Calculated properties

Crystal & Case & Method & Wiberg index of the scissile Si–Br bond to the leaving group & IAO partial charge of the central Si [e] & Partial charge on the leaving bromine from intrinsic atomic orbital analysis [e] & Bond order (Wiberg) of the nascent Si–F bond \\
\hline
first transition state in the aqueous cleavage of the Si-Br bond of Si(SiH3)3-Br (a cluster model of silicon after a halogen's etch) by HF & 2 further explicit waters, etchant at 1 mol/L, associative path; at this point: Si-F forms and H transfer & ωB97M-V/SMD//B3LYP-D4 & 0.66 & 0.22 & -0.46 & 0.15 \\